DFT results

1. monoclinic HfO2 [P21/c, no. 14], substitutional scandium impurity at the hafnium site adjacent to a substitutional scandium impurity at the hafnium site, charge -1, spin 1/2, about C1 symmetry, nucleus: Hf with 7 O at 2.04 to 2.23 Å, 2.21 Å from the atom with the most spin: HSE06 (remark: this charge is never the stable one; the isotropic part lacks core polarization) principal ¹⁷⁷Hf hyperfine value (smallest in size) -15.2 MHz, principal ¹⁷⁷Hf hyperfine value (middle in size) -16.0 MHz, principal ¹⁷⁷Hf hyperfine value (largest in size) -17.7 MHz
2. ZrHfO4 [Pc, no. 7], substitutional silicon impurity at the hafnium site adjacent to a substitutional gallium impurity at the hafnium site, polar orthorhombic phase, Hf and Zr in alternate (001) planes, charge 0, spin 1/2, about C1 symmetry, nucleus: Hf with 7 O at 2.10 to 2.27 Å, 3.61 Å from the atom with the most spin: HSE06 (remark: a lower, rearranged state exists; the isotropic part lacks core polarization) principal ¹⁷⁷Hf hyperfine value (smallest in size) -7.19 MHz, principal ¹⁷⁷Hf hyperfine value (middle in size) -8.11 MHz, principal ¹⁷⁷Hf hyperfine value (largest in size) -8.37 MHz